Computed values

tetragonal Hf₂Ga [I4/mcm, no. 140]; r²SCAN; volumetric mass density 12.06 g/cm^3; energy relative to the most stable decomposition products -9 meV atom⁻¹; cohesive energy per atom 5.65 eV atom⁻¹; N(EF) 0.83 per eV per atom
monoclinic NaCuSe₂ [P2₁/c, no. 14]; r²SCAN; volumetric mass density 4.32 g/cm^3; energy relative to the most stable decomposition products 83 meV atom⁻¹; cohesive energy per atom 3.04 eV atom⁻¹
monoclinic CsMo₂TcS₃ [P2₁/m, no. 11]; r²SCAN; volumetric mass density 5.13 g/cm^3; energy relative to the most stable decomposition products 18 meV atom⁻¹; cohesive energy per atom 4.76 eV atom⁻¹; N(EF) 0.31 per eV per atom
orthorhombic CaLaCr₂O₆ [Pmn2₁, no. 31]; r²SCAN; volumetric mass density 5.67 g/cm^3; energy relative to the most stable decomposition products 11 meV atom⁻¹; cohesive energy per atom 5.94 eV atom⁻¹
rhombohedral Hf₂AsTe₂ [R-3m, no. 166]; r²SCAN+D4; volumetric mass density 8.73 g/cm^3; energy relative to the most stable decomposition products -5 meV atom⁻¹; N(EF) 0.28 per eV per atom
rhombohedral Na₃CuSe₂ [R-3c, no. 167]; r²SCAN+rVV10; volumetric mass density 3.29 g/cm^3; energy relative to the most stable decomposition products 42 meV atom⁻¹; cohesive energy per atom 3.11 eV atom⁻¹
V64Si31C32Sb [P-6m2]; GGA-PBEsol; volumetric mass density 5.43 g/cm^3; energy relative to the most stable decomposition products 25 meV atom⁻¹; N(EF) 0.64 per eV per atom
triclinic Pb₅Ti₅O₁₄ [P1, no. 1]; GGA-PBEsol; volumetric mass density 7.96 g/cm^3; energy relative to the most stable decomposition products 97 meV atom⁻¹